{"formula": "amorphous SiO2 with 4.1 OH per nm²", "case": "band of the Si-O stretch of O bonded to two Si (mixed with the O-Si stretch of SiH3 bonded to O; umbrella of SiH3 bonded to O; one mode per cell) at the reacting site before the step O-H* + O-SiH3* → (O)2SiH2* + H2 (earlier: SiH3(NiPr2) binds at O-H and loses NiPr2 as HNiPr2), 1.5 nm² cell", "xc": "r2SCAN+rVV10", "remark": "one small patch, and a learned potential made the glass", "mean length of the stretching bonds [Å]": 1.627, "Cartesian force constant between the bond's two atoms (along the bond) [eV/Å²]": 24.4, "share of the named motion in the band [%]": 31}